Within HSE06 on r2SCAN+rVV10 geometries, a freestanding HfO$_{2}$ membrane with (100) faces and 6 cation layers, derived from the antipolar orthorhombic Pbca polymorph (10.0 × 5.2 × 5.0 Å cell setting, surface peroxide formed by adding 2 O per face per 26 Å² cell) (remark: not checked against measurements; the k-mesh can miss a band edge) is found to have an ionisation energy I measured to the upper of the slab's two vacuum levels of 8.86 eV, an ionization energy of the surface with the lower vacuum level of 7.39 eV, a χ (face with higher E$_{vac}$) of 4.64 eV, an E$_{vac}$ − E$_{CBM}$ on the side where the vacuum level is lower of 3.17 eV and a calculated band gap (counting any surface states) of 4.22 eV.
Within one-shot HSE06 on r2SCAN+rVV10 orbitals and geometries, a slab model of the monoclinic Hf$_{0.5}$Zr$_{0.5}$O$_{2}$ (100) surface (P21/c, free-standing, 6 cation layers) (alternating planes of hafnium and zirconium, subjected to a biaxial strain of +3%, pristine surfaces) (remark: this method missed its lab check; the k-mesh can miss a band edge) is found to have an ionisation potential from the bulk valence band maximum averaged over the two faces of 8.54 eV.